First-principles data

Calculations on B₆CeReRu (Imm2, orthorhombic) with r2SCAN meta-GGA yield a magnetic moment of 0.00 μB/atom.
Calculations on Mn₄NbSb₂Ti (P4/mmm, tetragonal) with r2SCAN meta-GGA yield a magnetic moment of 1.38 μB/atom.